{"formula": "non-crystalline InGaZnO4", "case": "O atom (neighbours Ga at 1.83 Å (which has 4 O), Zn at 2.00 Å (4 O), In at 2.05 Å (4 O)), defect-free, quenched sample 7, rearranged to a lower form, 1 eV broadening, energy scale calibrated to ZnO's measured peak", "xc": "r2SCAN with half a core hole", "remark": "such values missed their lab check; a learned potential made the glass", "photon energy at which the O K-edge absorption cross section first reaches 0.25 Mb [eV]": 531.68, "O K-edge XAS centroid (528–548 eV) [eV]": 538.73, "O K-edge XANES peak energy (peak 1 of 3) [eV]": 534.1, "absorption peak position E_peak at the O K edge (peak 2 of 3) [eV]": 536.4, "O K-edge absorption peak energy (3rd of 3 peaks) [eV]": 545.4}
{"formula": "a free-standing (112) film of 16 cation layers cut from tetragonal (P42/nmc) HfO2", "case": "indexed on a 3.6 × 3.6 × 5.2 Å cell, bare, held to its symmetry", "xc": "r2SCAN+rVV10", "remark": "not checked against measurements; keeps its phase only while its symmetry is held", "average Bader charge per cation in cation layer 1 from each surface, both sides averaged [e]": 2.59, "average Bader charge per cation in cation layer 2 from each surface, both sides averaged [e]": 2.65, "average Bader charge per cation in cation layer 3 from each surface, both sides averaged [e]": 2.67, "average Bader charge per cation in cation layer 4 from each surface, both sides averaged [e]": 2.68, "average Bader charge per cation in cation layer 5 from each surface, both sides averaged [e]": 2.68, "average Bader charge per cation in cation layer 6 from each surface, both sides averaged [e]": 2.67}